DFT results

- Mg$_2$Cd$_6$S$_3$Se$_5$ in Cm, neutral Se-on-S antisite (site 3 of 3), 32-site supercell: r²SCAN mean outward displacement of first-shell atoms from the defect site 0.079 Å, largest atomic shift in the host crystal 0.101 Å
- Y5Ag2In in I4/mcm, neutral In vacancy, 32-atom cell: r²SCAN mean outward displacement of first-shell atoms from the defect site 0.071 Å, largest atomic shift in the host crystal 0.146 Å
- lithium magnesium zinc nitride (Li$_2$MgZnN$_2$) in R3m, neutral Mg vacancy, 24-site supercell: r²SCAN mean outward displacement of first-shell atoms from the defect site 0.120 Å, largest atomic shift in the host crystal 0.451 Å
- titanium tungsten boride (TiWB$_2$) in Amm2, neutral Ti-on-W antisite, 28-site supercell: r²SCAN mean outward displacement of first-shell atoms from the defect site 0.001 Å, largest atomic shift in the host crystal 0.025 Å
- In3Ga3AlSb7 in Cm, neutral Ga-on-Sb antisite (site 6 of 7), 42-atom cell: r²SCAN mean outward displacement of first-shell atoms from the defect site -0.164 Å, largest atomic shift in the host crystal 0.201 Å
- intermetallic TaMn$_4$Zn in F$\bar{4}$3m, neutral Zn-on-Ta antisite, 24-site supercell: GGA-PBEsol mean outward displacement of first-shell atoms from the defect site -0.012 Å, largest atomic shift in the host crystal 0.015 Å
- intermetallic Ba$_2$PdZn$_3$Ga$_4$ in P$\bar{4}$m2, neutral Ga-on-Zn antisite (4-fold site), 30-site supercell: r²SCAN mean outward displacement of first-shell atoms from the defect site 0.008 Å, largest atomic shift in the host crystal 0.025 Å
- hafnium zirconium titanium nitride (Hf$_3$ZrTi$_2$N$_6$) in P1, neutral Hf vacancy (site 2 of 3), 36-site supercell: r²SCAN mean outward displacement of first-shell atoms from the defect site 0.080 Å, largest atomic shift in the host crystal 0.145 Å
- lanthanum palladium sulfide (LaPd$_3$S$_4$) in Pm$\bar{3}$n, neutral La vacancy, 32-site supercell: r²SCAN mean outward displacement of first-shell atoms from the defect site -0.002 Å, largest atomic shift in the host crystal 0.045 Å
- Sn$_2$Ge$_4$SeTe$_5$ in P1, neutral Te vacancy (site 3 of 5), 24-site supercell: GGA-PBEsol mean outward displacement of first-shell atoms from the defect site -0.146 Å, largest atomic shift in the host crystal 0.477 Å
- cesium lead fluoride (CsPb$_2$F$_5$) in I4/mmm, neutral Pb vacancy, 32-site supercell: HSE mean outward displacement of first-shell atoms from the defect site 0.262 Å, largest atomic shift in the host crystal 1.615 Å
- YSc7N8 in Fm-3m, neutral Sc vacancy (site 2 of 2), 32-atom cell: r²SCAN mean outward displacement of first-shell atoms from the defect site 0.102 Å, largest atomic shift in the host crystal 0.108 Å